Computed values

crystal	symmetry	theory	vibrational free energy (50 K) [meV/atom]	vibrational free energy (100 K) [meV/atom]	vibrational free energy (200 K) [meV/atom]	vibrational free energy (298 K) [meV/atom]	vibrational free energy (600 K) [meV/atom]	vibrational free energy (1000 K) [meV/atom]
monoclinic BaMo2O2(P2O7)2	P21/c	r2SCAN+U	91	90	81	65	-13	-167
SrGe2B2O8	Pnma	r2SCAN	94	93	86	73	3	-141